Calculated properties

We ran DFT-r2SCAN on the (010) surface of BaRh5As3 (Cmcm) and found that its vacuum work function is 4.42 eV.

We ran r²SCAN+rVV10 on monoclinic SbS$_{2}$ (P2$_{1}$, monoclinic) and found that its formation energy is -0.24 eV atom⁻¹.

We ran DFT-r2SCAN on MgNb2B6 (P6/mmm) and found that its formation energy is -0.60 eV atom⁻¹.

When triclinic SrCuZn(PO$_{4}$)$_{2}$ (P$\bar{1}$, triclinic) is calculated with r²SCAN+U+rVV10, the bulk modulus K is 100 GPa.

When the cubic TaGe(110) surface (P2$_{1}$3, cubic) is calculated with DFT-r2SCAN, the vacuum work function is 4.69 eV.

When the alpha-NaFeO2-type KBiS$_{2}$(10$\bar{1}$1) surface is calculated with DFT-r2SCAN, the surface energy σ is 0.33 J/m^2.

When tetragonal Mg$_{4}$PdPt (I422, tetragonal) is calculated with DFT-r2SCAN, the weight loss as magnesium in the first decomposition step is 6.1 %.

We ran DFT-r2SCAN on cubic Zr$_{6}$Cu$_{7}$Zn$_{16}$ (Fm$\bar{3}$m, cubic) and found that its formation energy is -0.28 eV atom⁻¹.

When CsPOS2 (Pnna) is calculated with DFT-HSE06, the calculated direct band gap is 4.69 eV.

When tetragonal Ag$_{2}$CdGeTe$_{4}$ (I$\bar{4}$, tetragonal) is calculated with r²SCAN+rVV10, the mean atomic volume is 31.7 Å^3/atom.

When AgZn2GaS4 (I-4) is calculated with r²SCAN+rVV10, the magnetic moment is 0.00 μ_B/atom.

When the orthorhombic Ta$_{3}$AlC(011) surface (Cmcm, orthorhombic) is calculated with DFT-r2SCAN, the vacuum work function is 4.17 eV.